Computed values

compound	case	functional	remark	result
In-Ga-Zn oxide (amorphous, 2:1:3 metal atomic ratio)	O atom (bonded to 1 Ga and 3 Zn at 1.87 to 2.20 Å), defect-free, quenched sample 4	DFT-r2SCAN	such values missed their lab check; a learned potential made the glass	nuclear quadrupole coupling constant C_Q of ¹⁷O -2.60 MHz; electric-field-gradient (EFG) asymmetry η 0.78
InGaZnO4 (amorphous, quench rate = 270 K/ps)	O atom (bonded to 2 In and 1 Ga; 3.38 Å from the defect) at an O vacancy with one H 4.6 Å away (charge +1; as H on metal; the missing O was bonded to 1 In and 3 Zn; the metals nearest to the vacant site are Zn at 1.9 Å, Zn at 2.3 Å, In at 2.6 Å, Zn at 2.9 Å and Ga at 3.2 Å)	DFT-r2SCAN	such values missed their lab check; a learned potential made the glass; includes a lasting rearrangement of the glass	nuclear quadrupole coupling constant C_Q of ¹⁷O 2.25 MHz; electric-field-gradient (EFG) asymmetry η 0.73
a-GaZnO (Ga:Zn = 1:1)	O atom (bonded to 2 Ga and 1 Zn at 1.81 to 2.06 Å), defect-free, quenched sample 3	HSE06 on r2SCAN geometries	such values missed their lab check; a learned potential made the glass	nuclear quadrupole coupling constant C_Q of ¹⁷O 4.86 MHz
a-InGaO (In:Ga = 1:2)	O atom (bonded to 1 In and 3 Ga; to 1 In and 2 Ga without the defect; 2.34 Å from the defect) at an O vacancy (charge +2; the missing O was bonded to 3 Ga; nearest metals Ga at 2.0 Å, Ga at 2.1 Å, Ga at 2.2 Å, In at 3.2 Å and Ga at 3.7 Å)	HSE06 on r2SCAN geometries	such values missed their lab check; a learned potential made the glass; includes a lasting rearrangement of the glass	nuclear quadrupole coupling constant C_Q of ¹⁷O 4.21 MHz
a-InGaO (In:Ga = 1:5)	O atom (bonded to 3 Ga; 2.77 Å from the defect) at an O vacancy holding one H (charge -1; as H on metal; the missing O was bonded to 3 Ga; nearest metals Ga at 1.7 Å, Ga at 1.8 Å, Ga at 2.2 Å, In at 3.2 Å and Ga at 3.4 Å)	HSE06 on r2SCAN geometries	such values missed their lab check; a learned potential made the glass; metals trap two of the electrons, and in HSE06 such forms are almost never as stable as charge +1	nuclear quadrupole coupling constant C_Q of ¹⁷O 7.03 MHz
amorphous In-Zn oxide (In:Zn = 5:1)	O atom (bonded to 3 In and 1 Zn; 3.72 Å from the defect) at an O vacancy holding one H (charge +1; as H on metal; the missing O was bonded to 2 In and 1 Zn; nearest metals Zn at 1.9 Å, In at 2.2 Å, In at 2.5 Å, Zn at 3.2 Å and In at 3.2 Å)	LAK on r2SCAN geometries	such values missed their lab check; a learned potential made the glass; the sign means little, as η is near 1	nuclear quadrupole coupling constant C_Q of ¹⁷O -3.03 MHz
a-InGaO (In:Ga = 2:1)	O atom (bonded to 1 In and 2 Ga; 2.89 Å from the defect) at interstitial H (charge -1; as H on metal; nearest metals Ga at 1.6 Å, In at 2.5 Å, In at 2.8 Å, In at 3.0 Å and Ga at 3.2 Å)	HSE06 on r2SCAN geometries	such values missed their lab check; a learned potential made the glass; usually not the lowest form at this charge	nuclear quadrupole coupling constant C_Q of ¹⁷O 5.52 MHz
In-Ga-Zn oxide (amorphous, 3:1:2 metal atomic ratio)	O atom (bonded to 3 In and 1 Ga; 2.97 Å from the defect) at an O vacancy with one H 4.4 Å away (charge -1; as H on metal; the missing O was bonded to 3 In; the metals nearest to the vacant site are In at 1.5 Å, In at 2.2 Å, Ga at 2.5 Å, In at 2.7 Å and In at 3.5 Å)	HSE06 on r2SCAN geometries	such values missed their lab check; a learned potential made the glass; it may ionize in a larger cell; metals trap two of the electrons, and in HSE06 such forms are almost never as stable as charge +1; includes a lasting rearrangement of the glass	nuclear quadrupole coupling constant C_Q of ¹⁷O 2.89 MHz
a-InGaO (In:Ga = 1:1)	O atom (bonded to 3 In and 1 Ga; to 2 In and 1 Ga without the defect; 3.78 Å from the defect) at interstitial H (charge -1; as a hydroxyl; nearest metals Ga at 2.4 Å, In at 2.5 Å, In at 2.6 Å, Ga at 2.6 Å and Ga at 2.8 Å)	LAK on r2SCAN geometries	such values missed their lab check; a learned potential made the glass; it may ionize in a larger cell; metals trap two of the electrons, and in HSE06 such forms are almost never as stable as charge +1; includes a lasting rearrangement of the glass	nuclear quadrupole coupling constant C_Q of ¹⁷O -3.29 MHz
In-Ga-Zn oxide (amorphous, 1:3:6 metal atomic ratio)	O atom (bonded to 2 In and 2 Zn; 3.22 Å from the defect) at interstitial H (charge +1; as a hydroxyl; nearest metals Zn at 2.4 Å, Zn at 2.4 Å, Zn at 2.5 Å, Ga at 2.6 Å and Zn at 2.6 Å)	LAK on r2SCAN geometries	such values missed their lab check; a learned potential made the glass	nuclear quadrupole coupling constant C_Q of ¹⁷O -2.91 MHz
amorphous Ga-Zn oxide (Ga:Zn = 5:1)	O atom (bonded to 3 Ga; 3.73 Å from the defect) at interstitial H (charge -1; as H on metal; nearest metals Ga at 1.6 Å, Ga at 2.3 Å, Ga at 2.6 Å, Ga at 3.0 Å and Ga at 3.2 Å)	LAK on r2SCAN geometries	such values missed their lab check; a learned potential made the glass; usually not the lowest form at this charge	nuclear quadrupole coupling constant C_Q of ¹⁷O 3.81 MHz
In-Ga-Zn oxide (amorphous, 10:1:1 metal atomic ratio)	O atom (bonded to 4 In; 3.44 Å from the defect) at an O vacancy (charge 0; the missing O was bonded to 2 In and 1 Ga; nearest metals In at 1.7 Å, Ga at 1.8 Å, In at 2.6 Å, Zn at 3.7 Å and Ga at 3.8 Å)	DFT-r2SCAN	such values missed their lab check; a learned potential made the glass; the sign means little, as η is near 1	nuclear quadrupole coupling constant C_Q of ¹⁷O -2.58 MHz; electric-field-gradient (EFG) asymmetry η 1